3C-SiC:OV⁰ (back atom: C) by r²SCAN → zero-phonon line 1.340 eV, Huang-Rhys factor S 1.38, radiative lifetime 22.8 ns